Within DD-PBE0 on HSE06 geometries, a Zr dopant on an Al site complexed with a Zr dopant on an Al site in aluminum nitride (AlN) (charge +1, spin 1/2, about Cs symmetry, nucleus: Al with 4 N at 1.86 to 1.90 Å, 3.15 Å from the atom with the most spin, mean of 2 alike) (remark: the isotropic part lacks core polarization) is found to have an a_iso(²⁷Al) of 13.4 MHz and a ²⁷Al dipolar hyperfine coupling b (A_∥ = a_iso + 2b) of 0.77 MHz.

Within PBEsol on HSE06 geometries, a Mo dopant on an Al site in α-alumina (charge +1, spin 1, about C1 symmetry, nucleus: Al with 6 O at 1.85 to 1.97 Å, 3.28 Å from the atom with the most spin) (remark: the isotropic part lacks core polarization) is found to have an a_iso(²⁷Al) of 12.5 MHz and a ²⁷Al dipolar hyperfine coupling b (A_∥ = a_iso + 2b) of 1.05 MHz.